Computed values

| compound | space group | theory | magnetic moment per atom [μB/atom] |
|---|---|---|---|
| Al₃W₂Ta₃ | P6₃/mcm | DFT-PBE | 0.0 |
| ZnTiB₂O₆ | R3̄ | DFT-HSE06 | 0.0 |
| Ta₅USi₃ | Fmmm | DFT-PBE | 0.0 |
| Ta₂O₃F₄ | P2₁/m | r2SCAN+rVV10 | 0.0 |
| Mg₂Sr₂LiN₃ | P3m1 | r2SCAN+rVV10 | 0.0 |
| Li₇Na₃S₅ | I4mm | r2SCAN+rVV10 | 0.0 |
| U4Ru7As6 | Im-3m | DFT-PBE | 0.0 |
| Cu2SnS3 | Imm2 | r2SCAN+rVV10 | 0.0 |